{"compound": "V2CSb", "space_group": "P63/mmc", "method": "HSE06", "density of states within about 0.2 eV of the Fermi level [states/eV per atom]": 0.593}
{"compound": "ReRh2", "space_group": "Cmcm", "method": "r²SCAN", "density [g/cm³]": 15.64, "mean distance to the nearest neighbour [Å]": 2.662, "lattice constant a [Å]": 2.703, "lattice constant b [Å]": 14.19, "lattice constant c [Å]": 4.341, "mean distance from the Re site to its 12 nearest neighbours [Å]": 2.696}